Within HSE06, a (100) film of ZrAu2Al2 (about 8 Å thick, with In for the outermost Al) (remark: doubtful: the cells may differ in a second way, such as a distortion that only some of them made, so their differences needn't come from the stated change) is found to have a WF of 4.22 eV. Within r²SCAN, the IrMg2Ca(001) surface in Cmcm, orthorhombic (12.0 Å thick film) is found to have a WF of 3.37 eV. Within r2SCAN+SOC, the (10-10) surface of Nb6CN2 in P-31m (18.4 Å film) is found to have a WF of 3.58 eV. Within r²SCAN, the (100) surface of BaCu2Si in Pmmn (8.3 Å film) is found to have a WF of 2.87 eV. Within r²SCAN, the (110) surface of MgSc5Zn4 in P4/mmm (9.3 Å film) is found to have a WF of 3.73 eV. Within PBEsol, the InZnLa2(110) surface in P4/mmm, tetragonal (10.6 Å thick film) (remark: doubtful: the cells may differ in a second way, such as a distortion that only some of them made, so their differences needn't come from the stated change) is found to have a WF of 2.96 eV. Within PBEsol, a (101)-oriented film of Co2BaN2 (thickness ≈ 8 Å, indices referred to the ordered cell, Fe substituted for the outermost Co) is found to have a WF of 3.35 eV. Within PBEsol, the Ga4CuNi2Y(10-10) surface in R-3m, rhombohedral (3.5 Å thick film) (remark: doubtful: the cells may differ in a second way, such as a distortion that only some of them made, so their differences needn't come from the stated change) is found to have a WF of 4.23 eV. Within HISS, the Fe2RuZr3(101) surface in P4/mmm, tetragonal (12.0 Å thick film) (remark: doubtful) is found to have a WF of 3.80 eV. Within HSE06, a (110)-oriented film of Zr4ScN5 (~10 Å slab cut parallel to {210} of the cubic parent structure, with C occupying the outermost N sites) is found to have a WF of 2.97 eV. the Cu5Mg(10-10) surface in R32, rhombohedral (5.2 Å thick film) was studied in r2SCAN+rVV10, where its WF equals 4.14 eV. the NiMnSrGe2(100) surface in I-4m2, tetragonal (8.3 Å thick film) was studied in r²SCAN, where its WF equals 3.86 eV.